DFT results

[HSE06+D3] Mo7SF48 (Im-3m): theoretical energy gap including spin-orbit interaction = 5.96 eV, theoretical density = 2.65 g/cc, ΔE vs. competing phases = 22 meV atom⁻¹
[DD-RSH-CAM with spin-orbit coupling] SnLi2TeO6 (Pnn2): theoretical lowest direct band-to-band transition energy minus band gap in DD-RSH-CAM = 0.00 eV
[r²SCANh] Ba8Sr8Ti15SiO48 (I4mm): theoretical energy band gap = 3.08 eV
[DFT-HSE06] IrO2 (P42/mnm): theoretical energy band gap = 0.00 eV; vs observed: band gap 0 eV (rutile, metallic, no gap)
[r²SCAN+rVV10] Al2GeSe(110) surface (I-42d): depth of the conduction band minimum below the vacuum level in semilocal DFT = 3.82 eV, E_vac − E_VBM (semilocal DFT) = 5.30 eV
[r²SCAN+rVV10] Nb2Te2S (P21/m): E_f = -0.73 eV per atom
[DFT-r2SCAN] Sc3SiSe2 (C2/c): E_f = -1.54 eV per atom
[DFT-r2SCAN] antiperovskite InMn3N: magnetic moment per atom = 0.70 μ_B/atom; vs observed: saturation moment per atom 0.618 μB (perovskite, ferromagnetic, per Mn atom)
[r²SCAN+rVV10] MgGe64 (P-43m): shear elastic modulus = 36 GPa, E-modulus = 92 GPa
[DFT-r2SCAN] beta′-ZnAu(211) surface: workfunction = 4.72 eV
[r²SCAN+rVV10] AgCu2AsSe4 (I-42m): magnetic moment per atom = 0.00 μ_B/atom
[r²SCAN+U] Fe19Si12O48(1-10) surface (P-1): adsorption energy of atomic hydrogen on a surface anion = -1.28 eV
[DFT-r2SCAN] Fe2MoB4(112) surface (Immm) (remark: on (112), next to B and Fe): Ea(N2(g) dissociative adsorption, r2SCAN) = 1.53 eV
[DFT-r2SCAN] TiV2C2 (R-3m), (0001) surface: surface energy σ = 2.70 J m⁻²
[DFT-r2SCAN] La2Ni2Rh (Immm): E_f = -0.44 eV per atom
[DFT-PBEsol] AlGaHf4C2(0001) surface (P-6m2): surface energy σ = 2.02 J m⁻²
[DFT-HSE06] Ti2CaO5 (Pmmn): theoretical energy band gap = 4.83 eV
[DFT-r2SCAN] Ta6C5 (C2/m): shear elastic modulus = 173 GPa, E-modulus = 433 GPa
[DFT-r2SCAN] In2MgGeN4(210) surface (Pmn21): surface energy σ = 1.62 J m⁻²
[DFT-r2SCAN] Mn2BiO5 (Pbam), neutral O-site vacancy, O-rich: defect formation enthalpy ΔHf = 3.13 eV
[DFT-r2SCAN] TaON (C2/m): E_f = -2.14 eV per atom
[r²SCAN with the RPA's correction] delafossite AgLuO2 (R-3m), neutral O-site vacancy: RPA-corrected E_f(V_O) = 4.76 eV
[r²SCAN+rVV10] BiIn3Te4 (I4/mmm), (001) surface: surface energy σ = 0.36 J m⁻²
[DFT-r2SCAN] Sn8Cd3Be4CuP16 (I-4): incompressibility = 73 GPa